crystal; symmetry; case; measured; method; remark; result
ilmenite-type zinc metagermanate; -; -; a = 4.957, c = 13.86 Å (ilmenite type, high-pressure phase); HSE06; -; "lattice parameter a 4.962 Å; length of lattice vector c 13.90 Å; calculated density 6.251 g/cm3; average nearest-neighbor distance 1.894 Å; separation of the closest pair of atoms 1.868 Å"
Ba2SeH2; P-3m1; (10-11) surface plane, 6.9 Å thick; -; PET-OMat-S (machine-learned potential); -; surface formation energy 0.61 J/m^2
Mo2Ir3Co3; P-6m2; ruthenium-for-cobalt substitution, on 1 of 9 sublattice sites; -; PBEsol; -; "DOS within ~0.4 eV of EF 0.789 states/eV per atom; electron spin polarization in an energy window around EF 2.55 %; total magnetization of the cell 2.969 μB; maximum atom-resolved spin moment 0.586 μB"
Ti5TaIn4; P4/mmm; -; -; r2SCAN; -; DOS within ~0.2 eV of EF 0.837 states/eV per atom
calcium pyrotantalate (Ca2Ta2O7); C2/m; molybdenum-for-tantalum substitution, on 1 of 6 sublattice sites; -; r²SCAN+D3(BJ)-ATM; -; total magnetization of the cell 1 μB
Zr4N; Pm-3m; sulfur-for-nitrogen substitution, on 1 of 8 sublattice sites; -; HSE06; -; DOS within ~0.4 eV of EF 0.656 states/eV per atom
InAl2As3; Cc; -; -; SOGGA; doubtful; "orientationally averaged electronic relative permittivity εr,∞ 11.18; mean long-wavelength refractive index 3.344"
NbW4Mo5; P4/mmm; -; -; HSEsol; -; calculated energy gap 0.00 eV
Mg6Pd2Zn; P-3m1; -; -; HISS; -; DOS within ~0.4 eV of EF 0.246 states/eV per atom
Cr3Fe; R-3m; (0001) surface plane, 4.0 Å thick; -; PBEsol+DMFT; -; "long-time d-shell moment in the paramagnet (maximum over sites) 2.319 μB; largest instantaneous d-shell moment m_inst 2.618 μB"
Y2Pt10Al3Ga; Amm2; -; -; PET-OMAD-S (machine-learned potential); -; incompressibility 182 GPa
LaTi2Rh2; I4/mmm; Ba substituting for La, 1 in 5; -; r²SCAN+rVV10; -; energy of substitution 1.25 eV
LaScGa2; Fm-3m; (110) surface plane, 5.0 Å thick; -; HSE06; doubtful: it includes the strain energy of another functional's geometry; surface formation energy 0.91 J/m^2
NaMgSO4F; C2/c; -; -; LAK; -; "calculated largest Eg near the Fermi energy 6.710 eV; calculated highest occupied to lowest unoccupied eigenvalue gap 6.710 eV"
MnCo5Zn2; I4/mmm; -; -; PBEsol; -; ΔHf 0.03 eV/atom
Ba4SrIn6; P-6m2; neutral In vacancy (5-fold site), 33-atom cell; -; r2SCAN; -; "avg. 1NN radial relaxation around the defect (+ outward, − inward) 0.100 Å; largest displacement of a host atom 0.184 Å"
Mg3Al2GeO8; Cm; neutral oxygen vacancy (site 6 of 8), 28-atom simulation cell; -; GW (G0W0@r²SCAN); -; calculated highest occupied to lowest unoccupied eigenvalue gap 2.660 eV
TiBi2; Fddd; (100) surface plane, 5.7 Å thick; -; HSE06; -; calculated energy gap 0.00 eV
InRhBr6; C2; -; -; MACE-MPA-0+D3(BJ) (machine-learned potential); -; minimum optical phonon frequency ω_min at the Γ point (imaginary modes negative) 56.19 cm⁻¹
cadmium iodide (CdI2); P-3m1; freestanding sheet, 2L; -; rVV10; -; cleavage energy Ecl 0.29 J/m^2
Sc4Pd2CuGa; R-3m; aluminum-for-gallium substitution, on 1 of 4 sublattice sites; -; HSE06; -; DOS within ~0.4 eV of EF 0.474 states/eV per atom
CsBi2F7; Cmmm; -; -; OFR2; -; harmonic average of the effective mass of holes over crystal directions 0.766 m_0
CaNi4Sn2; I4/mcm; (101) surface plane, 8.1 Å thick; -; HSE06; -; DOS within ~0.2 eV of EF 0.386 states/eV per atom
In3B2P2As3; Cm; silicon-for-arsenic substitution (next to 1 B), on 1 of 9 sublattice sites; -; PBEsol; doubtful: it relaxed to a cell whose proportions differ from the given one's by over 8%; DOS within ~0.4 eV of EF 0.120 states/eV per atom
double perovskite Ca2FeOsO6; -; neutral calcium on the iron site, 40-atom simulation cell; -; r²SCAN+rVV10; doubtful: the moment doesn't fit the electron count, so bands are partly filled on this k-mesh; "total magnetization of the cell 25.78 μB; maximum atom-resolved spin moment 4.030 μB"
YPdAuAg; I-4m2; -; -; PBEsol; -; Debye characteristic temperature from elastic data 238.4 K
CaTlTeI; -; selenium-for-iodine substitution in a sheet, on 1 of 9 sublattice sites; -; LDA; -; "calculated largest Eg near the Fermi energy 1.994 eV; calculated highest occupied to lowest unoccupied eigenvalue gap 0.217 eV"
BaPd2Ge; R-3m; (11-20) surface plane, 6.5 Å thick; -; PBEsol; -; calculated energy gap 0.00 eV
Ge5Si; C2/m; (001) surface plane, film thickness: 10.2 Å, termination: H; -; HSE06; -; calculated energy gap 1.84 eV
KNaMg2Bi2; P4mm; -; -; B1WC; -; calculated energy gap 0.89 eV
Ca5PdAg4; P4/mmm; (101) surface plane, 7.1 Å thick; -; HSE06; -; work function φ 3.23 eV
Hf2RhZn; P4/mmm; (110) surface plane, 7.0 Å thick; -; r²SCAN+rVV10+SOC; -; work function φ 4.29 eV